Simulation summary

Calculations on orthorhombic zirconium nickel germanide ZrNiGe (Pnma) (under uniaxial strain of +3% in the [100] direction) with PET-OMAD-S (machine-learned potential) yield a mean atomic volume of 15.4 Å³ per atom.
Calculations on Pb5HgS3Te3 (P3m1) with WC (remark: doubtful: the gap is so narrow that the bands may be inverted) yield a directionally averaged hole effective mass (harmonic mean) of 0.325 m₀.